Relaxed structures from a DFT study of interstitial Ru in InAlP2 (P-4m2)

They can include metastable forms and reference structures, such as a clean host or a free molecule. Learned potentials proposed many of the starting structures, and made any amorphous part.

A periodic cell (Al12In12P24Ru, net moment 2 μB), relaxed in DD-RSH-CAM with forces of up to 0.14 eV/Å left:
49
Lattice="-4.0164 -8.0328 -5.6938 4.0164 -8.0328 5.6938 -8.0328 4.0164 5.6938" pbc="T T T"
Al -6.004 -6.071 -2.877
Al -1.999 -10.109 -2.756
Al -1.988 -5.957 -2.762
P -5.947 -4.03 -1.622
P -1.993 -12.098 -1.507
P -6.04 -8.037 -1.542
P -2.004 -8.033 -1.504
P -1.987 -3.973 -1.506
In -7.943 -4.019 -0.127
In -8.055 -7.995 0.005
In -4.028 -8.026 -0.001
In -4.006 -4.017 0.028
P 0.01 -10.056 1.536
P -4.019 -10.04 1.546
P 0.038 -14.11 1.569
P -8.052 -5.987 1.561
P -4.023 -6.029 1.563
P -0.001 -6.018 1.551
Ru -10.044 -4.017 1.617
P -8.045 -2.039 1.553
P -4.019 -2.004 1.56
P 0.024 -1.963 1.58
Al -6.032 -10.033 2.824
Al -1.998 -10.031 2.818
Al -6.04 -6.01 2.84
Al -2.009 -6.021 2.845
Al -6.038 -2.012 2.837
Al -1.999 -1.995 2.842
P -6.023 -12.056 4.083
P -6.029 -8.034 4.118
P -2.021 -8.037 4.125
P 1.932 -8.039 4.077
P -6.021 -4.01 4.134
P -2.005 -4.012 4.13
P -6.035 0.001 4.132
In -7.996 -8.081 5.719
In -4.032 -8.069 5.683
In -0.03 -8.041 5.695
In -8.014 -4.014 5.696
In -4.012 -4.015 5.68
In -0.013 -4.022 5.701
In -8 0.039 5.734
P -4.018 -6.04 7.215
P -0.002 -6.035 7.241
P -4.022 -1.998 7.221
Al -6.02 -6.043 8.511
Al -2.017 -6.043 8.519
Al -6.026 -1.998 8.515
In -4.101 -4.025 11.257

A periodic cell (Al12In12P24Ru, charge -1, net moment 1 μB), relaxed in DD-RSH-CAM with forces of up to 0.11 eV/Å left:
49
Lattice="-4.0164 -8.0328 -5.6938 4.0164 -8.0328 5.6938 -8.0328 4.0164 5.6938" pbc="T T T"
Ru -3.834 -7.994 -3.189
Al -2.06 -9.958 -2.894
Al -5.979 -6.073 -2.856
P -2.04 -11.994 -1.599
P -2.034 -4.062 -1.594
P -5.981 -8.054 -1.498
P -2.043 -8.022 -1.465
P -6.034 -4.059 -1.527
In -3.995 -12.065 0.011
In -8.019 -8.02 0.029
In -8.045 -4.021 0.015
In -4.002 -4.018 -0.004
In -4.007 -8.03 0.12
In -0.021 -8.012 0.057
P -0.022 -13.867 1.547
P -0.005 -10.074 1.545
P -4.008 -10.083 1.598
P -8.041 -6.009 1.58
P -4.013 -5.981 1.605
P -0.013 -5.962 1.556
P -0.056 -2.152 1.584
P -8.032 -2.015 1.559
P -4.013 -2.021 1.566
Al -6.029 -10.06 2.848
Al 1.989 -10.076 2.846
Al -10.076 -2.069 2.785
Al -6.021 -2.021 2.843
Al -1.991 -10.086 2.879
Al -6.029 -5.996 2.863
Al -1.999 -6.013 2.885
Al 1.983 -5.991 2.851
Al -2.003 -2.018 2.865
P -6.013 -12.071 4.114
P -1.984 -8.051 4.148
P -5.989 -8.03 4.109
P 1.993 -8.034 4.095
P -5.992 -0.011 4.125
P -6.048 -4.005 4.175
P -2.018 -4.02 4.189
In -8.044 -7.995 5.58
In -8.048 0.009 5.602
In -4.001 -8.046 5.697
In 0.034 -8.05 5.711
In -4.028 -4.024 5.718
P -4.027 -6.041 7.257
P 0.02 -6.045 7.256
P -4.034 -2.01 7.265
Al -1.996 -6.043 8.522
In -4.023 -3.997 11.318

A periodic cell (Al12In12P24Ru, charge -2), relaxed in DD-RSH-CAM with forces of up to 0.17 eV/Å left:
49
Lattice="-4.0164 -8.0328 -5.6938 4.0164 -8.0328 5.6938 -8.0328 4.0164 5.6938" pbc="T T T"
Al -6.045 -6.036 -2.882
P -1.985 -4.06 -1.594
P -6.048 -4.03 -1.562
P -1.973 -12.071 -1.519
P -2.001 -8.06 -1.536
P -6.018 -8.039 -1.546
In -3.995 -4 -0.06
In -3.992 -12.045 0.036
In -8.022 -8.054 0.023
In -4.007 -8.045 0.017
In -8.054 -4.041 -0.002
In -0.01 -0.052 0.053
P 0.005 -10.105 1.545
P -8.031 -6.029 1.546
P -3.99 -5.988 1.52
P -3.97 -2.011 1.535
P -0.038 -14.102 1.64
P -4.047 -10.038 1.595
P 0.006 -6.065 1.56
P 0.019 -2.076 1.572
P -7.981 -2.04 1.609
Al -2.011 -10.053 2.843
Al -6.008 -5.912 2.799
Al -10.025 -2.073 2.784
Al -6.001 -1.984 2.805
Al -10.022 -6.048 2.869
Al -2.006 -6.045 2.862
Al 2.017 -6.039 2.869
Al -1.983 -2.022 2.858
Al -6.04 -10.007 2.983
P -6.029 -7.892 4.01
P -6.063 -12.059 4.102
P 2.018 -8.058 4.146
P -6.001 -3.957 4.15
P -6.002 -0.002 4.147
P -2.053 -8.054 4.156
P -1.997 -4.031 4.163
In -7.925 -8.138 5.691
In -4.135 -8.119 5.685
In -0.01 -8.028 5.676
In -8.022 -4.071 5.699
In -4.006 -4.042 5.735
In -8.03 -0.047 5.677
Ru -6.041 -10.274 5.941
P -4.029 -6.077 7.235
P -0.051 -6.039 7.254
P -4.007 -2.02 7.276
Al -6.02 -6.051 8.535
Al -2.042 -6.006 8.581

A periodic cell (Al12In12P24Ru, charge +4), relaxed in DD-RSH-CAM:
49
Lattice="-4.0164 -8.0328 -5.6938 4.0164 -8.0328 5.6938 -8.0328 4.0164 5.6938" pbc="T T T"
P -3.889 -6.157 -4.105
Al -5.969 -6.082 -2.875
Al -1.993 -10.236 -2.723
Al -1.98 -5.872 -2.718
P -2.021 -8.072 -1.656
P -5.86 -4.022 -1.68
P -2.002 -12.198 -1.463
P -6.07 -8.011 -1.529
P -1.956 -3.912 -1.474
In -7.821 -4.031 -0.176
In -4.061 -8.033 0.011
In -3.977 -3.997 0.043
P 0.001 -10.074 1.494
P -4.019 -10.049 1.544
P -4.058 -6.027 1.544
P -0.046 -6.016 1.517
P -8.132 -5.921 1.569
Ru -10.039 -4.014 1.583
P -8.12 -2.119 1.556
P -4.017 -1.985 1.572
P 0.103 -1.889 1.595
Al -1.985 -10.012 2.81
Al -6.068 -5.985 2.835
Al -2.047 -6.033 2.839
Al -6.037 -2.044 2.83
Al -1.997 -1.951 2.847
Al -6.024 -10.006 2.873
P 1.848 -8.057 4.047
P -6.035 -7.999 4.098
P -2.054 -8.041 4.128
P -6.005 -4.013 4.128
P -2.007 -3.995 4.082
P -6.035 -0.017 4.089
P -6.001 -12.029 4.218
In 3.835 -8.033 5.507
In -7.967 -8.115 5.716
In -4.068 -8.058 5.695
In -0.084 -8.019 5.718
In -7.99 -4.025 5.689
In -3.981 -4.012 5.711
In -0.045 -4.03 5.706
In -4.079 0.025 5.731
In -7.94 0.059 5.743
P -3.98 -6.042 7.236
P -4.015 -2.001 7.245
P 0.024 -6.013 7.273
Al -6.013 -6.039 8.481
Al -6.051 -2.034 8.489
Al -1.985 -6.015 8.571

A periodic cell (Al12In12P24Ru, charge +3, net moment 1 μB), relaxed in DD-RSH-CAM:
49
Lattice="-4.0164 -8.0328 -5.6938 4.0164 -8.0328 5.6938 -8.0328 4.0164 5.6938" pbc="T T T"
P -3.919 -6.156 -4.101
Al -6.011 -6.102 -2.857
Al -1.991 -10.228 -2.69
Al -2.012 -5.862 -2.693
P -5.864 -4.028 -1.672
P -2.042 -8.058 -1.622
P -6.083 -8.021 -1.501
P -1.98 -3.895 -1.46
P -2.021 -12.188 -1.447
In -7.818 -4.033 -0.181
In -4.101 -8.034 0.031
In -3.998 -3.996 0.062
P -0.021 -10.062 1.512
P -0.063 -6.017 1.537
P -4.033 -10.056 1.556
P -4.06 -6.025 1.55
P -8.143 -5.926 1.567
Ru -10.065 -4.019 1.595
P -8.152 -2.114 1.56
P -4.038 -1.989 1.579
P 0.1 -1.88 1.608
Al -2.014 -10.007 2.815
Al -6.063 -5.977 2.846
Al 1.967 -6.037 2.801
Al -6.057 -2.058 2.847
Al -6.035 -10.005 2.869
Al -2.063 -6.025 2.86
Al -2.024 -1.95 2.873
P -6.055 -8 4.111
P -2.063 -8.042 4.148
P 1.813 -8.044 4.058
P -6.014 -4.016 4.149
P -2.008 -3.993 4.098
P -6.055 -0.032 4.113
P -6.021 -12.038 4.241
In 3.795 -8.029 5.496
In -7.983 -8.092 5.712
In -4.08 -8.033 5.686
In -0.109 -8.02 5.742
In -7.987 -4.016 5.683
In -3.989 -4.008 5.69
In -0.065 -4.032 5.718
In -7.967 0.046 5.739
In -4.101 -0.002 5.716
P -4 -6.027 7.251
P -0.004 -6.015 7.279
P -4.028 -2.012 7.265
Al -6.036 -6.026 8.484
Al -2.006 -6.043 8.578

A periodic cell (Al12In12P24Ru), relaxed in DD-RSH-CAM with forces of up to 0.15 eV/Å left:
49
Lattice="-4.0164 -8.0328 -5.6938 4.0164 -8.0328 5.6938 -8.0328 4.0164 5.6938" pbc="T T T"
P -3.86 -6.157 -4.045
Al -5.951 -6.088 -2.859
Al -1.98 -10.11 -2.616
Al -1.967 -5.918 -2.631
P -6.025 -4.05 -1.572
P -6.049 -8.015 -1.493
P -1.947 -12.128 -1.429
P -1.966 -8.001 -1.413
P -1.982 -3.922 -1.407
In -8.219 -4.036 -0.281
In -4.017 -7.987 0.029
In 0.035 -8.022 0.107
In -4.061 -4 0.056
In 0.065 -3.898 0.107
P -3.971 -10.023 1.521
P 0.041 -10.099 1.578
P -4.067 -6.005 1.603
P 0.01 -5.967 1.606
P -8.183 -5.91 1.565
P -8.173 -2.117 1.552
P -4.033 -1.996 1.599
Ru -10.058 -4.007 1.718
P 0.136 -1.868 1.668
Al -6.049 -9.98 2.656
Al -1.982 -10.058 2.844
Al -6.124 -5.973 2.828
Al -6.11 -2.05 2.817
Al -2.025 -6.019 2.866
Al -1.971 -1.945 2.861
P -6.043 -12.086 3.679
P -6.072 -8.048 4.049
P -1.998 -8.055 4.138
P 2.061 -8.047 4.119
P -1.985 -3.991 4.123
P -6.1 -0.001 4.072
P -6.065 -4.008 4.155
In -7.836 -12.063 5.447
In -4.079 -8.157 5.616
In -4.018 -4.014 5.648
In 0.044 -8.085 5.663
In -0.004 -4.035 5.718
In -4.122 0.109 5.658
In -7.933 -8.151 5.778
P -4.057 -6.102 7.115
P -4.077 -1.954 7.143
P 0.073 -6.086 7.199
Al -2.017 -6.138 8.331
Al -5.982 -6.045 8.537
Al -6.003 -1.999 8.553
